DFT results

Within HSE06, HfRuNiZn intermetallic [Pmmm] is found to have a formation energy of -0.5 eV/atom.
Within GGA-PBEsol, La4Y3AlO12 (lanthanum yttrium aluminum oxide) [P-1] is found to have a volume per atom of 14 Å^3/atom.
Within TM, a neutral Ag-on-Ni antisite in Ni2AgZnF8 (nickel silver zinc fluoride) [Cmmm] (24-atom supercell) (remark: not the ground state; doubtful: the average over energy may be far from the value at the Fermi level itself, and can even change the other way) is found to have a mean density of states in a window of roughly ±0.4 eV centred on EF of 0.449 states/eV per atom and a spin polarisation near the Fermi level of -1.51 %.
CdMg4ZnO6 (cadmium magnesium zinc oxide) [Cm] was studied in GGA-PBEsol, where its formation energy referenced to the Cm phases of CdZn5O6 and CdMg5O6 equals -2.258 meV per atom.
The (101) facet of Hf4NiSn intermetallic [P4/mcc] (film thickness 8.4 Å) was studied in r²SCAN+rVV10, where its theoretical bandgap energy equals 0.0 eV.
Within HISS, the (010) facet of Bi3AsSe2 [C2/c] (film thickness 6.9 Å) is found to have a theoretical bandgap energy of 0.0 eV.
A neutral Cu interstitial in In2Ga2S3Se3 [R3] (40-atom cell) was studied in GGA-PBEsol, where its largest displacement of a host atom equals 0.862 angstrom.
Within r²SCAN, Bi2AsS [R-3m] is found to have a volume per atom of 26 Å^3/atom.